When the gas-phase reaction InMe2(NHEt) → InMe2(NH2) + C2H4 is calculated with ωB97M(2)//PBE0-D3(BJ) (remark: not checked against measurements), the single-step barrier height in enthalpy at 298 K is 269.2 kJ/mol.
When an In atom (neighbours O at 2.10, 2.11, 2.11, 2.14 and 2.28 Å; nearest metal Zn at 3.11 Å; 4.27 Å from the defect) at interstitial H (charge 0; as H on metal; nearest metals Zn at 1.7 Å, In at 2.0 Å, Zn at 3.1 Å, In at 3.2 Å and Ga at 3.3 Å) in non-crystalline In–Ga–Zn oxide with [In]:[Ga]:[Zn] = 2:1:2 is calculated with HSE06 on r2SCAN geometries (remark: a learned potential made the glass; the structure isn't a minimum in HSE06; this form is never the stable one in HSE06), the integrated s spin density within the atom's PAW sphere is -0.004 electrons, the p contribution to the atom's net spin in its projector augmented-wave (PAW) sphere is -0.002 electrons and the d spin density integrated over the atom's PAW sphere is 0.001 electrons.
When the reaction Si-N + H2S → Si-SH + H-N of one molecule with one Si-N bond in non-crystalline Si3N4 (mean of representative bonds, n = 3) is calculated with r2SCAN on r2SCAN+rVV10 geometries (remark: the same calculation in r2SCAN+rVV10 missed its lab check on reaction energies; a learned potential made the glass; many such bonds gave no path; at some sites the attacked bond doesn't fully break), the energy of reaction from the separated gas molecule and glass, negative when energetically favored is 3.41 eV.
We ran r²SCAN on an In atom (bonded to 5 O; 3.47 Å from the defect) at an O vacancy (charge +2; the missing O was bonded to 2 In and 2 Zn; nearest metals In at 2.2 Å, Zn at 2.3 Å, Zn at 2.4 Å, In at 2.5 Å and In at 3.4 Å) in amorphous In-Ga-Zn oxide (In:Ga:Zn = 4:2:3) (remark: not checked against measurements; a learned potential made the glass; without the cell's charged background, about 0.2 eV higher per unit of positive charge; with the core hole its sign may differ) and found that its initial-state contribution to the In 1s binding energy shift from the average over In atoms in the defect-free film is 0.20 eV and its initial-state contribution to the In 1s binding energy shift, referenced to the same atom with no defect present is 0.24 eV.
When gaseous TiCp2Cl2 (name: dichlorobis(cyclopentadienyl)titanium) is calculated with ωB97M-V//ωB97X-D3(BJ), the weight of C-centered 2p orbitals in the vertical-ionization hole orbital is 61 %, the weight of Cl-centered 3p orbitals in the vertical-ionization hole orbital is 28 %, the weight of Ti-centered 3d orbitals in the vertical-ionization hole orbital is 9 % and the rms radius of the hole orbital for vertical ionization is 2.5 angstrom.
We ran rev-vdW-DF2//r2SCAN+rVV10 on the reaction SiMe3(NMe2) → C5H14NSi* + H* (by C-H scission; SiMe3(NMe2) = (dimethylamino)trimethylsilane) on H-terminated Ru(0001) with one H atom in every fcc hollow (surface cell area 1.01 nm²) (remark: r2SCAN+rVV10 missed its lab check on barriers; a structure isn't fully relaxed; the saddle may be that of another motion) and found that its E_a from the adsorbed state is 1.33 eV and its transition-state energy relative to the separated reactants is 0.72 eV.
When a slab model of the orthorhombic Pca21 Hf0.5Zr0.5O2 (100) surface (free-standing, 6 cation layers) (polarization along c, alternating Hf and Zr planes, 1 O replaced by NH per 26 Å² cell on each surface) is calculated with r2SCAN+rVV10 (remark: not checked against measurements), the mean cation–O bond length for 4-coordinate O on the negatively polarized surface is 2.21 angstrom and the mean Bader charge q_B of oxygen with 4 cation neighbours at the negatively polarised face is -1.35 e.
When an ordered monolayer of the carboxylic acid C19H38O2 (R-COOH → RCOO* + H*, R = octadecyl, H* on a surface anion) on HfO2(001) (monoclinic, clean surface) (packing density 3.79 molecules/nm², 1 per supercell) is calculated with rev-vdW-DF2 (remark: not checked against measurements; includes a rearrangement of the surface), the per-molecule reaction energy ΔE_r (from the uncoated surface and gaseous reactant, ΔE_r < 0 favorable) is -3.83 eV and the reaction energy per unit area relative to the uncoated surface and gas-phase molecules (negative = favorable) is -14.5 eV/nm².
When BuSH adsorbed on dried amorphous SiO2, with strained, exposed Si and 1.4 free OH per nm² (0.69 intact molecules per nm²) is calculated with r2SCAN+rVV10 (remark: one small patch, and a learned potential made the glass; the surface is metastable, as it has a lower form), the length of the shortest adsorbate-to-surface S-Si bond is 2.34 angstrom.
We ran r²SCAN on an O atom (neighbours Zn at 1.99 Å (which has 5 O), In at 2.03 Å (5 O), In at 2.05 Å (5 O); 1.57 Å from the defect) at an O vacancy (charge +1; the missing O was bonded to 3 In and 1 Ga; nearest metals In at 2.0 Å, In at 2.1 Å, In at 2.4 Å, Ga at 2.4 Å and Ga at 2.9 Å) in amorphous InGaZnO4 (a-InGaZnO4) (remark: not checked against measurements; a learned potential made the glass; this form is never the stable one in HSE06) and found that its isotropic hyperfine interaction constant of the ¹⁷O nucleus is -57.7 MHz, its smallest-magnitude principal value of the ¹⁷O hyperfine tensor is -46.4 MHz, its principal ¹⁷O HFCC (middle in magnitude) is -46.6 MHz and its ¹⁷O hyperfine principal value (largest in magnitude) is -80.2 MHz.
We ran B3LYP-D4/C-PCM on the first transition state in the aqueous cleavage of the Si-N bond of Si(NH2)-NH at a corner of the cage Si4(NH)6, whose other corners bear H (a cluster model of silicon nitride) by F⁻ (3 further explicit waters, etchant at 1 mol/L, associative path; at this point: Si-F forms) and found that its Si-N bond distance (bond to the leaving group) is 1.800 angstrom, its unsigned wavenumber of the imaginary mode is 132 1/cm, its interatomic distance r(Si-F) for the developing bond is 2.350 angstrom and its entering group–reaction centre–leaving group angle is 179 °.
We ran harmonic transition-state theory on rev-vdW-DF2 on the hydrogenation of hfac* by NH3* to hfacH* and NH2* on Ir(111) (Hhfac: hexafluoroacetylacetone (enol), hfac: hexafluoroacetylacetonate) (remark: this method missed its lab check on barriers; a lower minimum lies just before the saddle) and found that its log₁₀(k_1/s⁻¹), forward step, per site with θ = 1 for each adsorbed reactant, T = 200 °C is 4.5, its log₁₀(k_1/s⁻¹), forward step, per site with θ = 1 for each adsorbed reactant, T = 300 °C is 5.8 and its log₁₀(k_1/s⁻¹), forward step, per site with θ = 1 for each adsorbed reactant, T = 400 °C is 6.7.
When the removal of one surface atom as SiH3(g) on initially bare Si(100), with buckled dimers (p(2×2)), after adsorbing 13.5 H per nm² (1.18 nm² cell) is calculated with HSE06//r2SCAN+rVV10 (remark: not checked against measurements; a rebuilt layer, which a real surface needn't reach; an upper bound), the energy required for removal at the least strongly held site found, any ligands being taken from the surface is 3.01 eV.
When [ZrCl3(H2O)4]+ (solvent: water) (pentagonal bipyramidal, S = 0) is calculated with ωB97M-V/SMD//B3LYP-D4 with no outer waters, the E_HOMO is -10.657 eV, the LUMO eigenvalue (state may have diffuse character) is -0.180 eV, the continuum solvation energy is -386.0 kJ/mol and the dipole moment μ about the centre of mass is 11.47 D.
We ran GGA-PBEsol on layered hexagonal (held flat) AlN with Sc on 8.33% of the cation sites (clamped to the wurtzite phase's (0001) plane at -2% biaxial strain, one quasi-random Al44Sc4N48 cell) (remark: not checked against measurements) and found that its lattice parameter a is 3.087 angstrom and its lattice constant c is 4.520 angstrom.
We ran r2SCAN+rVV10//rev-vdW-DF2 on Co(acac) adsorbed on Co/Si-terminated CoSi(100) (acac: acetylacetonate) (remark: the same calculation in rev-vdW-DF2 missed its lab check; the energy of spin polarization is rev-vdW-DF2's; the slab's lower magnetic state isn't used) and found that its formation energy referenced to solid Co and gas-phase CH4, H2O and H2 is 4.97 eV.